Calculated properties

| compound | method | interfacial work of separation [J/m^2] | shortest nearest-neighbor distance across the interface [angstrom] | interfacial dipole energy [eV] |
|---|---|---|---|---|
| Pmc21 AlGaN2(010) [wurtzite (10-10)] on C2/c LiTa3O8(010) | r²SCAN+rVV10 | 2.06 | 1.94 | 0.08 |